Calculated properties

At the rev-vdW-DF2 level, the band of the bend of CH bonded to two C and Ru (mixed with the skeletal bend at CH bonded to two C and Ru; the 5th highest in wavenumber of 7 such; one mode per cell) at the reacting site after the step aniline → NHPh* + H* (aniline dissociates at a bond to H) on bare Ru(0001) (1.0 nm² cell) (remark: such values missed their lab check in r2SCAN+rVV10; the product may have lower forms) shows an ω_harm of 960 cm^-1.